DFT results

compound	symmetry	system	method	¹⁷O NQCC [MHz]	site spin magnetisation (Voronoi-cell integration) [electrons]
alpha-Al2O3	R-3c	C on O's site next to Ga on Al's site, charge +3, spin 1/2, about C1 symmetry, nucleus: O with 1 C at 1.42 Å and 3 Al at 1.95 to 2.08 Å, 1.42 Å from the atom with the most spin	r2SCAN on HSE06 geometries	-7.85	0.071